Calculated properties

crystal  symmetry  case  theory  average nearest-neighbour interatomic distance [angstrom]  avg. NN distance at the Hg site (12 neighbors) [angstrom]
HgLiN  R3m  constrained to the LiCdN lattice  r2SCAN  2.076  3.079